{"formula": "HfSc2O5", "sg": "P-1, No. 2", "xc": "DFT (r2SCAN)", "E_form [eV per atom]": -3.83}
{"formula": "monoclinic Ta6S", "case": "point defect He_i", "xc": "DFT (r2SCAN)", "change in total magnetic moment of the cell on adding one He atom [Bohr magnetons]": 0.00}
{"formula": "Mg12SbTe10I", "sg": "P-4m2, No. 115", "xc": "r²SCAN+rVV10", "atomic volume [Å³/atom]": 33.4}
{"formula": "Hf3La2Te2", "sg": "I4/mmm, No. 139", "xc": "DFT (r2SCAN)", "G-modulus [GPa]": 37, "Young's modulus E [GPa]": 96}
{"formula": "HfNiO3", "sg": "R-3, No. 148", "case": "(0001)-oriented surface", "xc": "r²SCAN+U", "valence band maximum below the vacuum level [eV]": 5.88}
{"formula": "Sn2In2CdSe2S6", "sg": "Imm2, No. 44", "case": "point defect Ag_i", "xc": "r²SCAN+rVV10", "volume occupied by a single inserted Ag atom [Å3]": 19.4, "change in total magnetic moment of the cell on adding one Ag atom [Bohr magnetons]": 0.00}
{"formula": "CuNiLa", "sg": "Pnma, No. 62", "xc": "DFT (r2SCAN)", "computed energy band gap [eV]": 0.00}
{"formula": "Zn3BiBa5KGe5O21", "sg": "P21, No. 4", "xc": "DFT (r2SCAN)", "net spin moment [μB/atom]": 0.00}
{"formula": "Cs2Au", "sg": "P63/mmc", "case": "(10-12) surface", "xc": "r²SCAN+rVV10", "surface energy [J/m²]": 0.08}
{"formula": "Pt2Ta", "sg": "Pnma, No. 62", "xc": "DFT (r2SCAN)", "E_form [eV per atom]": -0.77}
{"formula": "Sc3CuO6", "sg": "R-3, No. 148", "case": "point defect V_O (q = 0), in the oxygen-rich limit", "xc": "DFT (r2SCAN)", "formation energy E_f [eV]": 2.41}
{"formula": "CuAl2-type Mn2B", "lab value": "density 7.19 g/cm³ (CuAl2 type, X-ray density, X-ray diffraction)", "xc": "DFT (r2SCAN)", "crystallographic density Dx [g/cm³]": 7.30, "signed distance to the hull of all other phases (positive above) [meV atom⁻¹]": 40, "atomisation energy per atom [eV per atom]": 4.49, "electronic density of states at the Fermi level N(EF) [per eV per atom]": 0.30}
{"formula": "Y7PbN7", "sg": "P4/mmm, No. 123", "xc": "DFT (r2SCAN)", "atomic volume [Å³/atom]": 15.9}
{"formula": "IrRuMg2Si2", "sg": "P-4m2, No. 115", "xc": "DFT (r2SCAN)", "G-modulus [GPa]": 70, "Young's modulus E [GPa]": 177}
{"formula": "Y6AgBi2", "sg": "P-62m", "xc": "DFT (r2SCAN)", "G-modulus [GPa]": 32, "Young's modulus E [GPa]": 81}
{"formula": "V4C3Te", "sg": "P63/mmc, No. 194", "xc": "DFT (r2SCAN)", "E_form [eV per atom]": -0.36}